Computed values

With r2SCAN+rVV10, we obtain for NaTlCaBr6 (P-31c) a formation energy of -1.4 eV per atom.
Calculations on Ga$_3$CoY (Pm$\bar{3}$m, no. 221) with DFT-r2SCAN yield a formation energy of -0.5 eV per atom.
Calculations on SnInBr$_3$ (R$\bar{3}$, no. 148) with r2SCAN+rVV10 yield a formation energy of -0.8 eV per atom.
With DFT-r2SCAN, we obtain for AlZnPd$_2$Sr (I$\bar{4}$m2, no. 119) a formation energy of -0.6 eV per atom.
With DFT-r2SCAN, we obtain for Ni$_3$Cr$_2$B$_6$ (Amm2, no. 38) a formation energy of -0.3 eV per atom.
With DFT-r2SCAN, we obtain for SnPd$_2$Ti$_2$ (R$\bar{3}$m, no. 166) a formation energy of -0.6 eV per atom.
Calculations on BiAg$_5$Se$_5$ (C2/m, no. 12) with DFT-r2SCAN yield a formation energy of -0.1 eV per atom.
With DFT-r2SCAN, we obtain for TiZr$_2$Si$_2$ (P4/mbm, no. 127) a formation energy of -0.9 eV per atom.